1. Ga2Ti2Hf (P4/mbm, #127): GGA-PBEsol elastic constant C33 186.8 GPa, elastic constant C44 102.3 GPa, Poisson's ratio (Hill average) 0.233